Computed values

When CoBiSb (space group Pmn2_1, #31) is calculated with r2SCAN, the average Co Bader charge is -0.19 e, the average Bi Bader charge is 0.12 e and the average Sb Bader charge is 0.07 e.